{"formula": "TaC", "sg": "Fm-3m", "case": "Bi migration by the vacancy mechanism, on Ta's site, paired with a vacancy of Ta, rich limits set by the pure elements or spontaneous vacancies, ignoring other compounds", "xc": "optB86b-vdW on r2SCAN geometries", "remark": "the same calculation in r2SCAN missed its lab check; a saddle isn't fully relaxed; diffusion in real samples may be far faster", "activation energy of diffusion with equilibrium vacancies, Ta-rich [eV]": 7.96, "activation energy of diffusion with equilibrium vacancies, C-rich [eV]": 7.36}
{"formula": "purple plague (AuAl₂)", "sg": "Fm3̄m, No. 225", "case": "Mo diffusing by the vacancy mechanism, substitutional on the Al site, paired with an Al vacancy, chemical potentials limited by the elemental phases or spontaneous vacancy formation, competing compounds neglected", "xc": "optB86b-vdW on r2SCAN geometries", "remark": "the same calculation in r2SCAN missed its lab check; may not be converged with the cell's size; a moment differs between the k-meshes; diffusion in real samples may be far faster", "activation energy of diffusion with equilibrium vacancies, Au-rich [eV]": 2.19, "activation energy of diffusion with equilibrium vacancies, Al-rich [eV]": 2.85}
{"formula": "niobium disilicide (NbSi₂)", "sg": "P6₂22, No. 180", "case": "Zr diffusing by the vacancy mechanism, substitutional on the Nb site, paired with a Nb vacancy, chemical potentials limited by the elemental phases or spontaneous vacancy formation, competing compounds neglected", "xc": "PBEsol on r2SCAN geometries", "remark": "the same calculation in r2SCAN missed its lab check; an upper bound; diffusion in real samples may be far faster", "activation energy of diffusion with equilibrium vacancies, Nb-rich [eV]": 8.64, "activation energy of diffusion with equilibrium vacancies, Si-rich [eV]": 6.66}
{"formula": "TiSi2", "sg": "Fddd", "case": "Ir migration by the vacancy mechanism, starting from Ir on Si's site and a vacancy of Si, whose lowest pair has Ir moved to Ti's site, axes a < b < c, rich limits set by the pure elements or spontaneous vacancies, ignoring other compounds", "xc": "RPBE on r2SCAN geometries", "remark": "the same calculation in r2SCAN missed its lab check; diffusion in real samples may be far faster", "activation energy of diffusion with equilibrium vacancies, Ti-rich [eV]": 1.68, "activation energy of diffusion with equilibrium vacancies, Si-rich [eV]": 2.45}
{"formula": "titanium monosilicide (TiSi)", "sg": "Pnma, No. 62", "case": "Pd diffusing by the vacancy mechanism, replacing titanium, paired with a titanium vacancy, axes b < c < a, rich limits from the pure elements or spontaneous vacancy formation, competing compounds not considered", "xc": "PBEsol on r2SCAN geometries", "remark": "the same calculation in r2SCAN missed its lab check; diffusion in real samples may be far faster", "activation energy of diffusion with equilibrium vacancies, Ti-rich [eV]": 6.29, "activation energy of diffusion with equilibrium vacancies, Si-rich [eV]": 4.58}
{"formula": "zirconium carbide (ZrC)", "sg": "Fm3̄m, No. 225", "case": "W diffusing by the vacancy mechanism, substitutional on the Zr site, paired with a Zr vacancy, chemical potentials limited by the elemental phases or spontaneous vacancy formation, competing compounds neglected", "xc": "RPBE on r2SCAN geometries", "remark": "the same calculation in r2SCAN missed its lab check; a lower path may be missing; diffusion in real samples may be far faster", "activation energy of diffusion with equilibrium vacancies, Zr-rich [eV]": 11.53, "activation energy of diffusion with equilibrium vacancies, C-rich [eV]": 10.65}
{"formula": "molybdenum phosphide (MoP)", "sg": "P6̄m2, No. 187", "case": "Bi diffusing by the vacancy mechanism, substitutional on the P site, paired with a P vacancy, chemical potentials limited by the elemental phases or spontaneous vacancy formation, competing compounds neglected", "xc": "PBEsol on r2SCAN geometries", "remark": "the same calculation in r2SCAN missed its lab check; diffusion in real samples may be far faster", "activation energy of diffusion with equilibrium vacancies, Mo-rich [eV]": 4.08, "activation energy of diffusion with equilibrium vacancies, P-rich [eV]": 5.60}
{"formula": "TaN", "sg": "P-6m2", "case": "Be migration by the vacancy mechanism, on Ta's site, paired with a vacancy of Ta, rich limits set by the pure elements or spontaneous vacancies, ignoring other compounds", "xc": "r2SCAN", "remark": "this method missed its lab check; a structure wasn't relaxed in its final electronic state; diffusion in real samples may be far faster", "activation energy of diffusion with equilibrium vacancies, Ta-rich [eV]": 5.25, "activation energy of diffusion with equilibrium vacancies, N-rich [eV]": 2.60}
{"formula": "tungsten carbide (WC)", "sg": "P6̄m2, No. 187", "case": "Bi diffusing by the vacancy mechanism, substitutional on the C site, paired with a C vacancy, chemical potentials limited by the elemental phases or spontaneous vacancy formation, competing compounds neglected", "xc": "RPBE on r2SCAN geometries", "remark": "the same calculation in r2SCAN missed its lab check; diffusion in real samples may be far faster", "activation energy of diffusion with equilibrium vacancies, W-rich [eV]": 5.67, "activation energy of diffusion with equilibrium vacancies, C-rich [eV]": 6.07}
{"formula": "molybdenum mononitride (MoN)", "sg": "Pnma, No. 62", "case": "K diffusing by the vacancy mechanism, replacing molybdenum, paired with a molybdenum vacancy, axes b < c < a, rich limits from the pure elements or spontaneous vacancy formation, competing compounds not considered", "xc": "PBEsol on r2SCAN geometries", "remark": "the same calculation in r2SCAN missed its lab check; the perfect host can distort, which makes this less sure; a structure wasn't relaxed in its final electronic state; diffusion in real samples may be far faster", "activation energy of diffusion with equilibrium vacancies, Mo-rich [eV]": 3.59, "activation energy of diffusion with equilibrium vacancies, N-rich [eV]": 2.52}
{"formula": "copper (Cu)", "sg": "Fm3̄m, No. 225", "case": "Os diffusing by the vacancy mechanism, substitutional on the Cu site, paired with V_Cu", "xc": "optB86b-vdW on r2SCAN geometries", "remark": "the same calculation in r2SCAN missed its lab check on differences between solutes", "activation energy for diffusion including vacancy formation, thermal equilibrium vacancies [eV]": 2.57, "activation energy of diffusion at a fixed vacancy concentration [eV]": 1.43}
{"formula": "hafnium diboride (HfB₂)", "sg": "P6/mmm, No. 191", "case": "vanadium diffusing by the vacancy mechanism, substitutional on the Hf site, paired with a Hf vacancy, chemical potentials limited by the elemental phases or spontaneous vacancy formation, competing compounds neglected", "xc": "PBEsol on r2SCAN geometries", "remark": "the same calculation in r2SCAN missed its lab check; may not be converged with the cell's size; diffusion in real samples may be far faster", "activation energy of diffusion with equilibrium vacancies, Hf-rich [eV]": 10.97, "activation energy of diffusion with equilibrium vacancies, B-rich [eV]": 7.73}
{"formula": "vanadium nitride (VN)", "sg": "P6̄m2, No. 187", "case": "Re diffusing by the vacancy mechanism, substitutional on the V site, paired with a V vacancy, chemical potentials limited by the elemental phases or spontaneous vacancy formation, competing compounds neglected", "xc": "PBEsol on r2SCAN geometries", "remark": "the same calculation in r2SCAN missed its lab check; diffusion in real samples may be far faster", "activation energy of diffusion with equilibrium vacancies, V-rich [eV]": 7.33, "activation energy of diffusion with equilibrium vacancies, N-rich [eV]": 4.57}
{"formula": "AlOs", "sg": "Pm3̄m, No. 221", "case": "Mo diffusing by the vacancy mechanism, Mo_Os + V_Os start, lowest-energy pair with Mo on the Al site, rich limits from the elemental phases or spontaneous vacancy formation, competing phases ignored", "xc": "PBEsol on r2SCAN geometries", "remark": "the same calculation in r2SCAN missed its lab check; an upper bound; diffusion in real samples may be far faster", "activation energy of diffusion with equilibrium vacancies, Os-rich [eV]": 4.17, "activation energy of diffusion with equilibrium vacancies, Al-rich [eV]": 3.47}
{"formula": "Ir", "sg": "Fm-3m", "case": "Ca migration by the vacancy mechanism, on Ir's site, paired with a vacancy of Ir", "xc": "RPBE on r2SCAN geometries", "remark": "the same calculation in r2SCAN missed its lab check on differences between solutes", "activation energy for diffusion including vacancy formation, thermal equilibrium vacancies [eV]": 3.43, "activation energy of diffusion at a fixed vacancy concentration [eV]": 1.95}
{"formula": "tantalum (Ta)", "sg": "Im3̄m, No. 229", "case": "Fe diffusing by the vacancy mechanism, substitutional on the Ta site, paired with V_Ta", "xc": "r2SCAN", "remark": "this method missed its lab check on differences between solutes", "activation energy for diffusion including vacancy formation, thermal equilibrium vacancies [eV]": 4.13, "activation energy of diffusion at a fixed vacancy concentration [eV]": 0.96}